Simulation summary

| crystal | space group | system | method | remark | valence band maximum below the vacuum level [eV] |
|---|---|---|---|---|---|
| ordered Hg0.4Zn0.6Se0.8Te0.2 | R3m, No. 160 | (010) face, 6.3 Å thick film | PBEsol | - | 5.41 |
| CsSbF4 | C2, No. 5 | (100) face, 15.1 Å thick film | PBEsol | - | 6.71 |
| SnZrS4 | Pmc2_1, No. 26 | atomically thin sheet, 2 layers thick | LDA | - | 6.69 |
| PbLi2GeS3Se | Cm, No. 8 | (010) face, 18.4 Å thick film | r²SCAN | - | 5.33 |
| VLaO3 | Pnma, No. 62 | (100) face, 8.2 Å thick film | HSE06 | not the ground state | 4.35 |
| ordered GaAs0.6Sb0.4 | I-4m2, No. 119 | (100) face, 4.1 Å thick film | HSE06 | - | 5.24 |
| MgBa2AsSb | Cmc2_1, No. 36 | (100) face, 9.5 Å thick film | r²SCAN | - | 3.57 |
| ordered CdS0.2Se0.8 | I-4m2, No. 119 | (100) face, 8.5 Å thick film | r²SCAN+rVV10 | - | 6.02 |
| In2SSe2 | - | Te_{Se} defect (site 1 of 2) in a sheet, 1 in every 8 substituted | HISS | - | 6.62 |
| H4NI | P4/nmm, No. 129 | atomically thin sheet, 2 layers thick | r²SCAN+D3(BJ) | - | 6.94 |
| ordered In0.8Ga0.2As | I-4, No. 82 | (100) face, 14.2 Å thick film | PBEsol+D3 | - | 4.63 |
| ordered Sc2S2.5Se0.5 | C2/m, No. 12 | (010) face, 3.7 Å thick film | HSE06 | - | 6.72 |
| vacancy-ordered double perovskite SnCs2Br6 | - | (111) face, 12.5 Å thick film | r²SCAN | - | 6.56 |
| ZrSe2I2 | - | Hf_{Zr} defect in a sheet, 16.7% Hf-doped | r²SCAN | - | 6.06 |
| ordered Cd0.4Hg0.6S0.4Te0.6 | R3m, No. 160 | (11-20) face, 8.8 Å thick film | SCAN+rVV10 | - | 5.40 |
| ordered Hf0.75Zr0.25S0.5Se1.5 | Pm, No. 6 | atomically thin sheet, 2 layers thick | mTASK | - | 6.07 |
| SnPbMgSe3 | P3m1, No. 156 | (11-20) face, 10.3 Å thick film | revTPSS | - | 4.54 |
| Al2In3NP4 | Cm, No. 8 | (010) face, 3.9 Å thick film | LDA | - | 5.92 |
| BiNa2Cs | P-3m1, No. 164 | (10-11) face, 8.9 Å thick film | r²SCAN+SOC | - | 2.53 |
| NbZrNO3 | P2_1, No. 4 | (100) face, 10.0 Å thick film | HISS | - | 8.44 |
| PtHf2S3Se3 | - | atomically thin sheet | HSE06 | - | 6.25 |
| Al2Si2O7 | C2/m, No. 12 | (010) face, 12.2 Å thick film | r²SCAN | - | 7.70 |
| In5N2PAs2 | R3m, No. 160 | (11-20) face, 3.9 Å thick film | r²SCAN+SOC | - | 5.44 |
| SnMg3SrN4 | Cm, No. 8 | (010) face, 3.4 Å thick film | optPBE-vdW | - | 3.76 |